LAK ΔSCF on r2SCAN geometries gives a Ga atom (neighbours O at 1.77, 1.86 and 1.92 Å; H at 1.56 Å; nearest metal Ga at 2.94 Å; 1.56 Å from the defect) at an O vacancy holding two H (charge 0; as two H on metals; the missing O was bonded to 4 Ga; nearest metals Ga at 1.8 Å, Ga at 2.1 Å, Ga at 2.2 Å, Ga at 2.3 Å and Ga at 3.2 Å) in Ga$_2$O$_3$ (amorphous) (remark: not checked against measurements; a learned potential made the glass) a core-level Ga 2p binding-energy shift (relative to its element's mean in the defect-free film) of -0.17 eV.
HSE06 on r2SCAN geometries predicts that an O atom (bonded to 3 In and 1 Zn; 3.88 Å from the defect) at an O vacancy holding one H (charge +1; as H on metal; the missing O was bonded to 2 In and 2 Zn; nearest metals Zn at 1.9 Å, In at 2.0 Å, In at 2.4 Å, Zn at 2.5 Å and Zn at 3.8 Å) in InGaZnO$_4$ (amorphous) (remark: such values missed their lab check; a learned potential made the glass) has a quadrupole coupling C_Q of ¹⁷O of -2.26 MHz.
rev-vdW-DF2//r2SCAN+rVV10 gives RuCp2 adsorbed on fluorinated rutile TiO2(110), with 5.2 terminal F and 5.2 bridging F per nm² (coverage 0.87 per nm², intact) (remark: not checked against measurements; its spin isn't that in which it was relaxed; the gap nearly closes, so it's sensitive to the cell and method; depends on the slab's thickness; the surface is metastable, as it has a lower form) an adsorption energy (negative if bound) of -0.95 eV.
rev-vdW-DF2//r2SCAN+rVV10 predicts that the etch step *MoO2 + *Cl → MoO2Cl(g) (the Mo is an adatom, and takes Cl from the terrace) on Mo(110) bearing 3.6 terrace Cl per nm² (1.12 nm² cell) (remark: not checked against measurements) has a reaction energy (to the adsorbed products, before desorption) of 0.40 eV and a reaction energy (to the adsorbed product in its lowest form found) of 0.16 eV.
DFT (r2SCAN) predicts that interstitial B in Cu2O (Pn-3m) (remark: this charge state isn't settled) has a distance from the B atom to its nearest neighbour, O (charge +1) of 1.29 Å and a distance from the B atom to its nearest neighbour, O (charge 0) of 1.34 Å.
r2SCAN+rVV10//rev-vdW-DF2 gives adsorbed O$_2$ on Cu(111) (remark: the same calculation in rev-vdW-DF2 missed its lab check) an adsorption energy (negative if bound) of -1.16 eV and a formation energy (against H2O(g) and H2(g)) of 3.81 eV.
PBEsol on r2SCAN geometries gives an O vacancy (3.9 Å into the orthorhombic Hf0.5Zr0.5O2 from the electrode's outer plane that the polarization points away from; nearest its centre are O at 2.0 Å, O at 2.1 Å and O at 2.1 Å) in a stack of orthorhombic Hf$_{0.5}$Zr$_{0.5}$O$_2$ film between (001)-oriented tungsten electrodes, with 6.0 extra oxygen atoms per square nanometer (remark: atoms' shifts narrowly missed their lab check; one small model of the interface; the stack has a lower, rebuilt form; includes a wider rearrangement of the stack) an initial-state O 1s binding-energy shift caused by the defect (one atom 2.0 Å from the defect's centre) of -0.01 eV, an initial-state O 1s binding-energy shift caused by the defect (one atom 2.1 Å from the defect's centre, the lower in value of 2 sorts there) of -0.21 eV, an initial-state O 1s binding-energy shift caused by the defect (one atom 2.1 Å from the defect's centre, the higher in value of 2 sorts there) of 0.54 eV, an initial-state Zr 3d binding-energy shift caused by the defect (one atom 2.2 Å from the defect's centre) of 0.14 eV, an initial-state Hf 4f binding-energy shift caused by the defect (one atom 2.3 Å from the defect's centre) of 0.23 eV and an initial-state Hf 4f binding-energy shift caused by the defect (one atom 2.5 Å from the defect's centre) of -0.05 eV.
r2SCAN+rVV10 predicts that the removal of one surface atom as NH3(g) on restructured amorphous Si$_3$N$_4$ surface bearing NH$_2$ and NH following uptake of 5.2 HF per nm² (1.16 nm² cell) (remark: not checked against measurements; a rebuilt layer, which a real surface needn't reach; an upper bound; one patch of a glass that a learned potential made) has a removal energy (at the easiest site found, with any ligands taken from the surface) of 0.51 eV.
HISS gives regular Ga-O bond near the a-HfO$_2$/a-InGa$_3$Zn$_2$O$_8$ interface (2.2 Å into the amorphous InGa3Zn2O8 from interface 1, total charge 0, reaction: Ga-O + HF → Ga-F + H-O) (remark: one path at one site in one model; the bonds that change differ from those named; an end point may not be fully relaxed; more than one step, with one saddle converged; the path dips below its start; not checked against measurements) a forward barrier of 0.72 eV.
rev-vdW-DF2 predicts that Ni/Si-terminated NiSi(111) with adsorbed CH$_2$NCH has a shortest bond from adsorbate C to surface Si of 1.96 Å, a shortest bond from adsorbate C to surface Ni of 1.97 Å, a shortest bond from adsorbate N to surface Si of 1.78 Å, a longest C-H bond length within the adsorbate of 1.11 Å and a longest C-N bond length within the adsorbate of 1.46 Å.
LC-ωPBE-D3(BJ)/SMD//B3LYP-D4 gives the aqueous cleavage of the Si-N bond of Si(SiH3)(NH2)2-NHSiH3 (a cluster model of silicon-rich nitride) by HF (3 further explicit waters, etchant at 1 mol/L, associative path) (remark: this method missed its lab check; the change with temperature is unreliable; probably overstates the barrier, as another protonated group would leave first; ωB97M-V's Si-N barriers are far below those from measured etch rates) a log10 of the Eyring rate per bond in s⁻¹ (80 °C, 1 mol/L of etchant) of 2.0.
HSE06 on r2SCAN+rVV10 geometries predicts that a 180° domain wall lying on (11$\bar{2}$0) in R3c LiNbO$_3$ (the Y wall, at +1% biaxial strain across the polar axis) (remark: not checked against measurements) has a wall energy of 180.6 mJ/m² and a barrier for the whole wall to move one step of 33.2 mJ/m².
ωB97M-V//r2SCAN+rVV10 predicts that the reaction O-H* + Ru(EtCp)2 → O-Ru(EtCp)* + EtCpH (Ru(EtCp)2 = bis(ethylcyclopentadienyl)ruthenium) at a full inhibitor layer of 3-hexyne (bound by hexyne + H* → C6H11*; 2.5 per nm²) on amorphous HfO$_2$ film surface with an areal OH density of 6.7/nm² (1.19 nm² cell) (remark: not checked against measurements; from a constrained structure, not a true saddle; one patch of a glass that a learned potential made) has a transition-state energy (relative to the separated reactants) of 1.96 eV, an activation barrier (from the adsorbed state) of 2.86 eV and a shift of the transition-state energy by the inhibitor (inhibited less uninhibited surface, each at its best site) of 1.05 eV.
HSE06 ΔSCF predicts that a Hf atom (bonded to 7 O at 2.04 to 2.23 Å; 6.2 Å from the defect's centre; 4.0 Å into the orthorhombic Hf0.5Zr0.5O2 from the interface) at interstitial H (charge +1; 2.2 Å into the orthorhombic Hf0.5Zr0.5O2 from the interface) in a stack of o-Hf$_{0.5}$Zr$_{0.5}$O$_2$(100)/a-SiO$_2$ heterostructure (remark: atoms' shifts narrowly missed their lab check; one small model of the interface; the alloy is an ordered stand-in; the frozen core made Hf's shifts 21% too large in test molecules) has a core-level Hf 4f binding-energy shift (relative to the same atom without the defect) of 0.13 eV.
CCSD(T)//ωB97X-D3(BJ) predicts that the gas-phase ion-pair formation e⁻ + SnH3(OMe) → SnH3⁻ + OCH3⁺ (rearranged) + e⁻ (remark: not checked against measurements) has a thermochemical threshold energy at 0 K of 8.61 eV.
ωB97M(2)//PBE0-D3(BJ) gives the gas-phase reaction Cr(acac)3 + NH3 → Cr(NH2)(acac)2 + Hacac (acac: acetylacetonato) (remark: not checked against measurements; the saddle lies below the separated products; the barrier from the reactants' complex may be much higher) an activation enthalpy at 298 K (one step, from separated reactants) of 133.4 kJ/mol.